Calculations on δ-FeAl3Si2 in Pbcn with DFT (r2SCAN) yield a per-axis rms displacement of Fe atoms from equilibrium at 0 K of 0.036 Å, a per-axis rms displacement of Al atoms from equilibrium at 0 K of 0.052 Å and a per-axis rms displacement of Si atoms from equilibrium at 0 K of 0.050 Å.
With DFT (r2SCAN), we obtain for YOF (yttrium oxyfluoride) in P21/c a per-axis rms displacement of Y atoms from equilibrium at 0 K of 0.034 Å, a per-axis rms displacement of O atoms from equilibrium at 0 K of 0.053 Å and a per-axis rms displacement of F atoms from equilibrium at 0 K of 0.066 Å.
Calculations on CdZnTeSe in Cc with r2SCAN+rVV10 yield a per-axis rms displacement of Cd atoms from equilibrium at 0 K of 0.047 Å, a per-axis rms displacement of Zn atoms from equilibrium at 0 K of 0.050 Å, a per-axis rms displacement of Te atoms from equilibrium at 0 K of 0.041 Å and a per-axis rms displacement of Se atoms from equilibrium at 0 K of 0.044 Å.
Calculations on Cd2TeSe in P-4m2 with r2SCAN+rVV10 yield a per-axis rms displacement of Cd atoms from equilibrium at 0 K of 0.049 Å, a per-axis rms displacement of Te atoms from equilibrium at 0 K of 0.043 Å and a per-axis rms displacement of Se atoms from equilibrium at 0 K of 0.047 Å.
Calculations on Ag2CdSnTe3S in Cm with r2SCAN+rVV10 yield a per-axis rms displacement of Ag atoms from equilibrium at 0 K of 0.057 Å, a per-axis rms displacement of Cd atoms from equilibrium at 0 K of 0.050 Å, a per-axis rms displacement of Sn atoms from equilibrium at 0 K of 0.042 Å, a per-axis rms displacement of Te atoms from equilibrium at 0 K of 0.044 Å and a per-axis rms displacement of S atoms from equilibrium at 0 K of 0.056 Å.
Calculations on Ag2ScInSe4 in I-4 with r2SCAN+rVV10 yield a per-axis rms displacement of Ag atoms from equilibrium at 0 K of 0.061 Å, a per-axis rms displacement of Sc atoms from equilibrium at 0 K of 0.053 Å, a per-axis rms displacement of In atoms from equilibrium at 0 K of 0.046 Å and a per-axis rms displacement of Se atoms from equilibrium at 0 K of 0.051 Å.
Calculations on Ba2LaAlTe5 in Cmc21 with r2SCAN+rVV10 yield a per-axis rms displacement of Ba atoms from equilibrium at 0 K of 0.043 Å, a per-axis rms displacement of La atoms from equilibrium at 0 K of 0.039 Å, a per-axis rms displacement of Al atoms from equilibrium at 0 K of 0.057 Å and a per-axis rms displacement of Te atoms from equilibrium at 0 K of 0.042 Å.
With r2SCAN+rVV10, we obtain for Y2SnSe4 in C2/m a per-axis rms displacement of Y atoms from equilibrium at 0 K of 0.043 Å, a per-axis rms displacement of Sn atoms from equilibrium at 0 K of 0.048 Å and a per-axis rms displacement of Se atoms from equilibrium at 0 K of 0.045 Å.
With DFT (r2SCAN), we obtain for DyP5 in P21/m a per-axis rms displacement of Dy atoms from equilibrium at 0 K of 0.034 Å and a per-axis rms displacement of P atoms from equilibrium at 0 K of 0.049 Å.
Calculations on RuPSe in P21/c with DFT (r2SCAN) yield a per-axis rms displacement of Ru atoms from equilibrium at 0 K of 0.029 Å, a per-axis rms displacement of P atoms from equilibrium at 0 K of 0.043 Å and a per-axis rms displacement of Se atoms from equilibrium at 0 K of 0.033 Å.
With DFT (r2SCAN), we obtain for CsCl-type RhIn in Pm-3m a per-axis rms displacement of Rh atoms from equilibrium at 0 K of 0.037 Å and a per-axis rms displacement of In atoms from equilibrium at 0 K of 0.034 Å.
Calculations on Ba5Bi3 in P63/mcm with r2SCAN+rVV10 yield a per-axis rms displacement of Ba atoms from equilibrium at 0 K of 0.047 Å and a per-axis rms displacement of Bi atoms from equilibrium at 0 K of 0.039 Å.